DFT results

Formula; Space group; Case; Functional; Remark; Result
F on O's site in amorphous Ga-Zn oxide (Ga:Zn = 2:1); -; at an O site originally bonded to Ga at 1.85 Å, Ga at 1.90 Å, Ga at 1.90 Å; HSE06 (relaxed in HSE06); "a learned potential made the glass; not checked against measurements; one site in one model"; charge-state transition level (+/-) under the CBM -0.06 eV
monoclinic (P21/c) Hf0.5Zr0.5O2 with Al on 6.25% of the cation sites, compensating vacancies on 1.56% of the O sites and uncompensated vacancies on 1.56% of the O sites; -; stress-free, one quasi-random Hf15Zr15Al2O62 cell; LDA; not checked against measurements; "average low-frequency dielectric constant at constant strain 18.8; average high-frequency dielectric constant ε∞ 5.36; minimum principal static dielectric constant (clamped, constant strain) 15.5; intermediate principal low-frequency dielectric constant at constant strain, ionic plus electronic 19.9; largest eigenvalue of the static dielectric tensor at fixed strain 21.0"
GaMe2Cl adsorbed on α-cristobalite SiO2(101) with 4.9 single silanols per nm²; -; adsorbed without dissociation, 0.61/nm²; RPBE-D3//r2SCAN+rVV10; "the same calculation in r2SCAN+rVV10 missed its lab check; counts from the monomer, though the vapour can be largely dimers"; adsorption energy (negative if bound) -0.85 eV
reaction Ru(dmbd)(CO)3* → Ru(CH3C(CH)C(CH2)CH3)(CO)3* + H* on Ru(0001) precovered with 5.0 O per nm²; -; 1.59 nm² cell, dmbd: 2,3-dimethylbutadiene; harmonic transition-state theory on RPBE//rev-vdW-DF2; may be too fast, as any rise to the separated fragments isn't counted; "log10 kf(200 °C) in s⁻¹ 1.7; log10 kf(300 °C) in s⁻¹ 3.7; log10 kf(400 °C) in s⁻¹ 5.2; log10 of the reactive uptake coefficient at 300 °C, excluding site blocking by the layer -15.1"
CdSe; P63mc; inversion boundary (IDB* model) with (11-20) boundary plane, with an in-plane translation away from the ideal structure; HSE06 on r2SCAN geometries; not checked against measurements; planar fault energy 102 mJ/m²
unsupported 6-cation-layer (001) slab cleaved from ferroelectric o-ZrO2 (Pca21); -; polar direction c, strained +1.5% along both in-plane directions, no surface passivation, sides designated by the polarization of the bulk-truncated slab; one-shot HSE06 on r2SCAN+rVV10 orbitals and geometries; "not checked against measurements; the film left that phase as it relaxed, and what it became depends on the search; the k-mesh can miss a band edge"; "ionization energy I at the face with positive polarization charge 8.32 eV; ionization energy of the negative polar surface 8.33 eV; Eea (positively polarised face) 3.16 eV; electron affinity E_vac − EC on the side with negative bound polarization charge 3.17 eV; computed Eg (counting any surface states) 5.16 eV"
PF3 adsorbed on Ru/Si-terminated CsCl-type RuSi(110); -; -; detailed balance with unit sticking on rev-vdW-DF2; this method missed its lab check on binding energies; "log10 of the thermal desorption rate constant k_des in s⁻¹ at 200 °C 1.0; log10 of the thermal desorption rate constant k_des in s⁻¹ at 300 °C 3.7; log10 of the thermal desorption rate constant k_des in s⁻¹ at 400 °C 5.5"
a free-standing (101) film of 6 cation layers cut from tetragonal (P42/nmc) HfO2; -; indexed on a 3.6 × 3.6 × 5.2 Å cell, bare, doped with 1 Al for Hf and 1 F for O per 45 Å² cell, dopants in the outermost cation layer; r2SCAN on r2SCAN+rVV10 geometries; "the same calculation in r2SCAN+rVV10 missed its lab check; the doped film is only metastable; the doped film is only metastable with the dopants in the middle"; ΔE_seg vs. mid-slab site (< 0 if segregation is favored) -1.042 eV per Al
single Cu adatom at an Ta-substituted B-type step of Cu(111), with every second edge atom replaced by Ta; -; -; transition-state theory on PBEsol with r2SCAN+rVV10's prefactor; "the same calculation in r2SCAN+rVV10 missed its lab check on barriers; the adatom is metastable, as it's lower once it enters or rearranges the surface; the added element's arrangement is assumed; the prefactor is assumed, and may be tenfold off; only a scale, as the barrier is under 3 kT"; "exchange rate per path for step descent at 250 °C 1.8e+11 s⁻¹; exchange rate per path for step descent at 400 °C 3.1e+11 s⁻¹"
hydrogen-containing amorphous carbon (36 at.% H, cell formula C96H54); -; one CO2 molecule; r2SCAN on r2SCAN+rVV10 geometries; "not checked against measurements; the glass is a bond-switching model; for the intact gas, which may also react with the glass"; median over 5 cells of the minimum solution energy (relative to the free gas, negative if bound) -0.10 eV
the sublimation Mo2Cl10(s) → Mo2Cl10(g); -; molecular crystal, space group P-1, 1 formula unit per primitive cell; rev-vdW-DF2; "this method missed its lab check on differences between like compounds; the crystal has an imaginary mode; the crystal's electronic state is unsure"; ΔE_ZPE (gas minus crystal) -1.4 kJ mol⁻¹
gas-phase conversion of Al(CH3)2Cl to Al(SiCl3)(CH3)Cl via silylation by SiHCl3 with release of CH4; -; -; PBE0-D3(BJ)//ωB97X-D3(BJ); not checked against measurements; 298 K reaction enthalpy -12.7 kJ mol⁻¹